## (2×1)-reconstructed Ge(100) surface with one Ge–SH and one Ge–H per dimer, all Ge–SH on the same side of the row, surface S atom (bonded to Ge, and to Al of the adsorbate; 0.1 Å below the adsorbate-free surface's top heavy atom) beside the adsorbed product of the step S-H* + AlMe3 → S-AlMe2* + CH4, adsorption density 0.78 nm⁻²
PBEsol ΔSCF on r2SCAN+rVV10 geometries results
remark: its lab check passed, but had no case like this; the product may have lower forms
core-level S 2p3/2 binding energy (from the vacuum level of the adsorbate-free surface, calibrated to one measured line): 166.06 eV

## (101) surface of α-cristobalite SiO2 with a single-silanol density of 4.9 nm⁻², S atom (in HNiS; bonded to H and Ni; accepting an H bond from O) of the adsorbed product of the step O-Ni(C5H5)* + H2S → O-Ni(SH)* + CpH (earlier: NiCp2 binds at O-H and loses Cp as CpH), adsorption density 0.61 nm⁻²
r2SCAN ΔSCF on r2SCAN+rVV10 geometries results
remark: its lab check passed, but had no case like this; the product may have lower forms
core-level S 2p3/2 binding energy (from the vacuum level of the adsorbate-free surface, calibrated to one measured line): 168.57 eV

## pristine β-Si3N4(10-10), S atom (bonded to 2 H, and to Si of the surface) of intact adsorbed H2S, adsorption density 0.76 nm⁻²
HSE06 ΔSCF on r2SCAN+rVV10 geometries results
remark: its lab check passed, but had no case like this; less sure, as electrons probably drifted into a level that the hole pulls down
core-level S 2p3/2 binding energy (from the vacuum level of the adsorbate-free surface, calibrated to one measured line): 172.08 eV

## clean (-111)-oriented monoclinic ZrO2 surface, S atom (in C4H9S; bonded to C, and to Zr of the surface; accepting an H bond from O) of reacted BuSH (split into C4H9S (on Zr) and H (on O)), adsorption density 0.75 nm⁻²
PBEsol ΔSCF on r2SCAN+rVV10 geometries results
remark: its lab check passed, but had no case like this; other products may be lower
core-level S 2p3/2 binding energy (from the vacuum level of the adsorbate-free surface, calibrated to one measured line): 166.52 eV

## amorphous HfO2 with 6.7 OH groups/nm², S atom (bonded to 4 F) of intact adsorbed SF4, adsorption density 0.84 nm⁻²
HSE06 ΔSCF on r2SCAN+rVV10 geometries results
remark: its lab check passed, but had no case like this; one small patch, and a learned potential made the glass; less sure, as electrons probably drifted into a level that the hole pulls down; functionals disagree widely
core-level S 2p3/2 binding energy (from the vacuum level of the adsorbate-free surface, calibrated to one measured line): 175.62 eV

## pristine β-Ga2O3(010), S atom (bonded to H and C, and to Ga of the surface; donating an H bond to O) of intact adsorbed EtSH, adsorption density 0.73 nm⁻²
r2SCAN ΔSCF on r2SCAN+rVV10 geometries results
remark: its lab check passed, but had no case like this; the surface is metastable, as it has a lower form; at best metastable, as a reacted form is lower
core-level S 2p3/2 binding energy (from the vacuum level of the adsorbate-free surface, calibrated to one measured line): 169.67 eV

## SiO2 on Si(001), added S atom (bonded to 1 Si at 2.05 Å; 0.6 Å into the amorphous SiO2 from the interface) at a Si dangling bond (backed by three Si, a model of the Pb1 centre) with added S (charge -1; at the interface) in a stack
PBEsol ΔSCF on HSE06 geometries results
remark: atoms' shifts narrowly missed their lab check; one small model of the interface
core-level S 2p3/2 binding energy (from the valence band maximum of Si, calibrated to one measured line): 159.54 eV

## amorphous Al2O3 on amorphous InGaZnO4, added S atom (bonded to 3 O at 1.48 to 1.54 Å and 1 In at 2.57 Å; 0.9 Å into the amorphous InGaZnO4 from the interface) at an O vacancy with added S (charge +6; 0.9 Å into the amorphous InGaZnO4 from the interface) in a stack
HSE06 ΔSCF results
remark: atoms' shifts narrowly missed their lab check; one small model of the interface; includes a wider rearrangement of the stack; an unsure alignment; atoms move off their sites
core-level S 2p3/2 binding energy (from the valence band maximum of amorphous InGaZnO4, calibrated to one measured line): 167.14 eV

## zinc-blende ZnS(110) at one H2S per top Zn, of which 1/3 have split into SH and H, surface S atom (bonded to H and Zn, and to Zn of the adsorbate; 0.1 Å below the adsorbate-free surface's top heavy atom; one of 2 alike) beside the adsorbed product of the step S-H* + ZnEt2 → S-ZnEt* + C2H6, adsorption density 0.82 nm⁻²
r2SCAN ΔSCF on r2SCAN+rVV10 geometries results
remark: its lab check passed, but had no case like this; the surface is metastable, as it has a lower form; the product may have lower forms
core-level S 2p3/2 binding energy (from the vacuum level of the adsorbate-free surface, calibrated to one measured line): 167.02 eV
core-level S 2p3/2 binding-energy shift (relative to the substrate's own line): 0.65 eV
initial-state part of the S 2p3/2 shift (relative to the substrate's own line): -0.14 eV
final-state (screening) part of the S 2p3/2 shift (relative to the substrate's own line): 0.79 eV

## Si(100)-(2×1), with one OH and one H on each dimer, and every OH on the same side of the row, S atom (in O2S; bonded to 2 O) of reacted SO2 (inserted into a surface Si-Si bond), coverage 0.85 per nm²
r2SCAN ΔSCF on r2SCAN+rVV10 geometries results
remark: its lab check passed, but had no case like this; the surface is metastable, as it has a lower form; other products may be lower; less sure, as electrons probably drifted into a level that the hole pulls down
core-level S 2p3/2 binding energy (from the vacuum level of the adsorbate-free surface, calibrated to one measured line): 169.32 eV